First-principles data

## Ag3In2Ge (space group P6/mmm)
r2SCAN meta-GGA results
remark: without LO-TO splitting
highest zone-center phonon frequency: 199 cm⁻¹